| formula | space group | system | method | near-Fermi-level density of states (DOS, window half-width ≈ 0.4 eV) [states/eV per atom] |
|---|---|---|---|---|
| Ti2Pd2Au2InAl | P-4m2 | - | vdW-DF3-opt1 | 0.610 |
| Nb3Au | Pm-3n | Rh at the Au position (RhAu), 1-in-8 replacement | BEEF-vdW | 1.149 |